Relaxed structures from a DFT study of (allyl)(cyclopentadienyl)palladium adsorbed on hydroxylated α-Al2O3(0001), with 15.3 bridging OH per nm²

They can include metastable forms and reference structures, such as a clean host or a free molecule. Learned potentials proposed many of the starting structures, and made any amorphous part.

A slab (Al49C8H31O84Pd), relaxed in r2SCAN+rVV10 with the first 35 atoms held:
173
Lattice="12.5758 0 0 -6.2879 10.891 0 0 0 28" pbc="T T F"
Al 0.001 0 5
Al 8.085 1.556 5
Al 3.594 3.112 5
Al -0.897 4.668 5
Al 7.187 6.224 5
Al 2.696 7.78 5
Al -1.796 9.335 5
O 11.002 0.59 5.137
O 1.299 1.069 5.137
O 3.871 1.453 5.137
O 6.511 2.146 5.137
O 9.383 2.625 5.137
O -0.621 3.009 5.137
O 2.019 3.702 5.137
O 4.892 4.181 5.137
O 7.464 4.565 5.137
O -2.472 5.258 5.137
O 0.401 5.737 5.137
O 2.972 6.121 5.137
O 5.612 6.814 5.137
O -4.091 7.293 5.137
O -1.519 7.677 5.137
O 1.121 8.369 5.137
O 3.994 8.848 5.137
O 6.565 9.233 5.137
O -3.37 9.925 5.137
O -0.498 10.404 5.137
O 2.074 10.789 5.137
Al 5.391 1.038 6.002
Al 0.899 2.594 6.002
Al 8.984 4.149 6.002
Al 4.492 5.705 6.002
Al 0.001 7.261 6.002
Al -4.49 8.817 6.002
Al 3.594 10.373 6.002
Al 2.696 0.519 6.281
Al 10.78 2.075 6.281
Al 6.289 3.631 6.281
Al 1.797 5.187 6.282
Al -2.694 6.742 6.281
Al 5.39 8.299 6.281
Al 0.899 9.854 6.28
O 4.275 0.065 7.282
O 6.788 0.559 7.278
O 9.597 0.933 7.278
O -0.216 1.621 7.281
O 2.297 2.115 7.279
O 5.105 2.489 7.279
O 7.868 3.177 7.28
O 10.382 3.67 7.279
O 0.615 4.044 7.28
O 3.376 4.733 7.282
O 5.89 5.226 7.278
O 8.7 5.6 7.278
O -1.114 6.288 7.281
O 1.399 6.782 7.279
O 4.207 7.155 7.279
O 6.97 7.844 7.28
O -3.092 8.339 7.278
O -0.284 8.712 7.279
O 2.478 9.401 7.279
O 4.992 9.895 7.277
O -4.774 10.268 7.278
Al 7.187 6.222 8.148
Al 2.696 7.779 8.15
Al 8.085 1.554 8.15
Al 3.594 3.11 8.153
Al -0.897 4.666 8.152
Al -1.795 9.334 8.152
Al -6.287 10.889 8.15
Al 5.385 1.039 8.611
Al 0.896 2.593 8.613
Al 8.981 4.149 8.611
Al 4.488 5.705 8.612
Al -0.003 7.26 8.612
Al -4.494 8.817 8.611
Al 3.591 10.374 8.61
O 8.359 0.121 9.462
O 11.184 0.481 9.466
O 1.113 0.963 9.468
O 3.868 1.676 9.466
O 6.693 2.034 9.467
O 9.196 2.519 9.466
O -0.623 3.231 9.467
O 2.202 3.59 9.471
O 4.704 4.076 9.467
O 7.461 4.788 9.461
O -2.288 5.145 9.469
O 0.214 5.631 9.468
O 2.971 6.344 9.468
O 5.792 6.699 9.47
O 8.301 7.186 9.461
O -1.521 7.9 9.465
O 1.303 8.256 9.467
O 3.805 8.742 9.461
O 6.562 9.456 9.459
O -3.188 9.812 9.471
O -0.686 10.3 9.466
Al 2.696 0.517 10.392
Al 10.779 2.072 10.391
Al 6.288 3.629 10.385
Al 1.797 5.185 10.39
Al -2.692 6.74 10.388
Al 5.387 8.297 10.391
Al 0.897 9.853 10.384
Al 12.555 0.015 10.719
Al 8.06 1.577 10.72
Al 3.57 3.132 10.726
Al -0.92 4.686 10.724
Al 7.168 6.241 10.713
Al 2.673 7.797 10.718
Al -1.819 9.355 10.724
O 6.934 0.445 11.608
O 9.598 1.103 11.574
O -0.42 1.538 11.629
O 2.446 1.998 11.613
O 5.113 2.658 11.569
O 7.66 3.099 11.626
O -2.048 3.555 11.608
H 8.415 3.711 11.649
O 0.621 4.211 11.571
O 3.17 4.654 11.632
O 6.045 5.113 11.613
O 8.705 5.769 11.569
O -1.32 6.208 11.629
O 1.549 6.669 11.614
O 4.207 7.339 11.594
O 6.773 7.769 11.602
O -2.939 8.221 11.616
H 7.511 8.402 11.603
O -0.276 8.88 11.57
O 2.278 9.33 11.615
O 5.135 9.78 11.588
H 3.03 9.949 11.594
O -4.769 10.43 11.569
O -2.218 10.876 11.63
H 4.823 0.6 11.65
H 0.333 2.154 11.65
H 3.921 5.27 11.664
H -0.565 6.821 11.652
H 7.324 0.173 12.442
H 2.837 1.709 12.44
H -1.675 3.279 12.449
H 6.454 4.811 12.429
H 1.955 6.384 12.436
H -2.533 7.926 12.435
H 9.73 1.357 12.488
H 5.282 2.915 12.475
H 0.786 4.474 12.476
H 8.864 6.027 12.477
H 4.328 7.68 12.484
H -0.117 9.151 12.474
H 5.443 9.537 12.47
H -4.629 10.67 12.485
H 5.975 6.825 13.56
H 11.521 0.63 13.696
H -4.699 8.432 13.735
H 3.172 9.766 13.734
C 11.13 0.108 14.561
C 5.889 6.871 14.641
C 3.771 10.076 14.579
C -4.851 8.42 14.809
H 5.186 6.189 15.108
Pd 5.68 8.948 15.103
C 6.979 7.368 15.4
H -4.117 8.948 15.407
C 11.621 0.214 15.908
C 3.594 9.641 15.942
H -0.135 0.844 16.223
H 2.844 8.939 16.276
H 7.12 7.09 16.44
C 4.51 10.329 16.761
H 4.628 10.213 17.827

A slab (Al49C8H31O84Pd), relaxed in r2SCAN+rVV10 with the first 35 atoms held:
173
Lattice="12.5758 0 0 -6.2879 10.891 0 0 0 28" pbc="T T F"
Al 0.001 0 5
Al 8.085 1.556 5
Al 3.594 3.112 5
Al -0.897 4.668 5
Al 7.187 6.224 5
Al 2.696 7.78 5
Al -1.796 9.335 5
O 11.002 0.59 5.137
O 1.299 1.069 5.137
O 3.871 1.453 5.137
O 6.511 2.146 5.137
O 9.383 2.625 5.137
O -0.621 3.009 5.137
O 2.019 3.702 5.137
O 4.892 4.181 5.137
O 7.464 4.565 5.137
O -2.472 5.258 5.137
O 0.401 5.737 5.137
O 2.972 6.121 5.137
O 5.612 6.814 5.137
O -4.091 7.293 5.137
O -1.519 7.677 5.137
O 1.121 8.369 5.137
O 3.994 8.848 5.137
O 6.565 9.233 5.137
O -3.37 9.925 5.137
O -0.498 10.404 5.137
O 2.074 10.789 5.137
Al 5.391 1.038 6.002
Al 0.899 2.594 6.002
Al 8.984 4.149 6.002
Al 4.492 5.705 6.002
Al 0.001 7.261 6.002
Al -4.49 8.817 6.002
Al 3.594 10.373 6.002
Al 2.696 0.519 6.281
Al 10.78 2.075 6.281
Al 6.289 3.631 6.281
Al 1.797 5.187 6.281
Al -2.694 6.743 6.28
Al 5.39 8.299 6.282
Al 0.899 9.854 6.281
O 4.276 0.066 7.281
O 6.789 0.559 7.279
O 9.598 0.933 7.28
O -0.216 1.621 7.28
O 2.297 2.115 7.278
O 5.107 2.489 7.279
O 7.869 3.177 7.282
O 10.381 3.671 7.277
O 0.615 4.044 7.277
O 3.377 4.733 7.281
O 5.891 5.227 7.278
O 8.699 5.601 7.279
O -1.115 6.289 7.279
O 1.399 6.783 7.279
O 4.208 7.156 7.28
O 6.97 7.845 7.281
O -3.092 8.339 7.278
O -0.283 8.712 7.279
O 2.479 9.4 7.282
O 4.992 9.894 7.279
O -4.775 10.268 7.279
Al 3.595 3.11 8.15
Al -0.897 4.667 8.147
Al 7.187 6.223 8.15
Al 0.001 -0.001 8.151
Al 8.086 1.554 8.152
Al 2.696 7.778 8.154
Al -1.795 9.334 8.151
Al 5.388 1.038 8.612
Al 0.897 2.594 8.611
Al 8.979 4.15 8.611
Al 4.488 5.706 8.613
Al -0.002 7.262 8.61
Al -4.494 8.819 8.611
Al 3.591 10.373 8.613
O 8.362 0.121 9.466
O 11.185 0.478 9.47
O 1.113 0.964 9.466
O 3.869 1.677 9.462
O 6.696 2.034 9.469
O 9.197 2.522 9.468
O -0.626 3.231 9.459
O 2.203 3.59 9.468
O 4.708 4.075 9.464
O 7.463 4.789 9.466
O -2.293 5.144 9.467
O 0.214 5.63 9.459
O 2.969 6.344 9.467
O 5.796 6.702 9.468
O 8.298 7.189 9.465
O -1.521 7.902 9.462
O 1.303 8.257 9.472
O 3.807 8.743 9.469
O 6.563 9.456 9.464
O -3.187 9.814 9.468
O -0.683 10.3 9.467
Al 2.697 0.518 10.389
Al 10.779 2.074 10.388
Al 6.291 3.629 10.389
Al 1.795 5.184 10.395
Al -2.696 6.743 10.383
Al 5.391 8.298 10.388
Al 0.901 9.853 10.39
Al 12.556 0.02 10.722
Al 8.064 1.577 10.724
Al 3.575 3.13 10.717
Al -0.917 4.684 10.711
Al 7.163 6.244 10.72
Al 2.673 7.797 10.729
Al -1.819 9.357 10.721
O 6.941 0.443 11.613
O 9.606 1.105 11.575
O -0.414 1.549 11.621
O 2.445 2.004 11.604
H 0.334 2.171 11.611
O 5.115 2.653 11.565
O 7.663 3.098 11.631
O -2.036 3.559 11.619
O 0.618 4.22 11.565
O 3.181 4.655 11.621
O 6.04 5.111 11.61
H 3.933 5.272 11.641
O 8.703 5.776 11.581
O -1.312 6.219 11.601
O 1.545 6.667 11.611
H -0.56 6.835 11.594
O 4.217 7.323 11.569
O 6.765 7.766 11.628
O -2.942 8.224 11.612
H 7.517 8.382 11.647
O -0.279 8.881 11.575
O 2.273 9.32 11.632
O 5.143 9.781 11.613
O -4.767 10.436 11.569
O -2.221 10.877 11.627
H 4.816 0.605 11.653
H 8.415 3.714 11.66
H 3.027 9.933 11.655
H 7.341 0.159 12.439
H -1.622 3.284 12.442
H 6.434 4.825 12.437
H -2.548 7.949 12.444
H 5.539 9.493 12.439
H 9.763 1.389 12.475
H 2.804 1.731 12.452
H 5.284 2.891 12.476
H 0.716 4.453 12.495
H 8.824 6.094 12.476
H 1.893 6.371 12.456
H 4.383 7.572 12.477
H -0.13 9.166 12.476
H -4.588 10.679 12.477
H 2.543 3.845 13.636
H -1.948 5.311 13.59
H -0.07 6.965 13.682
H 0.487 2.1 13.813
C 1.999 3.575 14.532
C 0.921 2.668 14.625
C -1.9 5.26 14.674
C -0.088 6.845 14.76
Pd 0.131 4.753 15.107
H -2.668 4.681 15.175
H 0.556 7.507 15.328
C -1.23 6.285 15.388
C 2.228 4.098 15.853
C 0.512 2.613 16.007
H 2.991 4.817 16.112
H -0.286 1.998 16.395
H -1.464 6.499 16.426
C 1.365 3.439 16.764
H 1.31 3.612 17.828
